{"compound": "V_O–F complex near the SiO2/polar GaN interface", "system": "1.4 Å into the amorphous SiO2 from interface 2, the N face, (000-1), of GaN against SiO2", "method": "TASK", "remark": "one site in one model; a metastable level in HSE06; its depth differs with its charge; the same calculation in HSE06 missed its lab check", "transition level above valence band of GaN (0/-1) [eV]": 2.03}
{"compound": "a Ga dangling bond (backed by three N) near the interface of Si3N4 on GaN(1-100)", "system": "0.6 Å into the GaN from interface 1", "method": "HISS", "remark": "one site in one model; the same calculation in HSE06 failed its lab check on Si and SiC", "transition level above valence band of GaN (+1/0) [eV]": 3.48}
{"compound": "N_O substitutional defect near the Al2O3/GaN(0001) interface", "system": "1.1 Å into the amorphous Al2O3 from interface 1, the Ga face, (0001), of GaN against Al2O3, at a site bonded to 2 Al + 1 Ga", "method": "HISS", "remark": "one site in one model; the same calculation in HSE06 missed its lab check", "transition level above valence band of GaN (0/-1) [eV]": 2.15}